First-principles data

With WC, we obtain for In$_2$Mg$_6$N in #225 a volume per atom of 19 Å³/atom.

Calculations on half-Heusler BiPtDy with DFT (r2SCAN) yield a volume per atom of 25 Å³/atom.

With PET-OMat-S (machine-learned potential), we obtain for AlIn$_3$Sb$_4$ in #38 a volume per atom of 35 Å³/atom.

Calculations on AgNi$_3$ in #25 with HISS (remark: doubtful: the cell isn't fully relaxed) yield a volume per atom of 14 Å³/atom.

With OFR2, we obtain for AlInNi$_2$Pt$_2$Ti$_2$ in #115 (uniaxial strain ε = +0.5% along [001]) a volume per atom of 14 Å³/atom.

With MACE-MPA-0+D3(BJ) (machine-learned potential), we obtain for Sb$_4$SSe$_3$Te$_2$ in #160 a volume per atom of 27 Å³/atom.

With PBEsol+U, we obtain for HfBaLi$_2$O$_4$ in #121 a volume per atom of 14 Å³/atom.

With rVV10, we obtain for ZnN$_6$ in #14 a volume per atom of 14 Å³/atom.

With DFT-PBEsol, we obtain for TaCoRh in C2/m a volume per atom of 14 Å³/atom.

With DFT-PBEsol, we obtain for Mo3Rh2Pt in P4/mmm a volume per atom of 14 Å³/atom.

With DFT (r2SCAN), we obtain for ScHfZr3 in Cm (+1.6% biaxial strain in the (001) plane) a volume per atom of 24 Å³/atom.

Calculations on NbW2S4Te2 in Cm (at 3 GPa) with r²SCAN+D3(BJ) yield a volume per atom of 20 Å³/atom.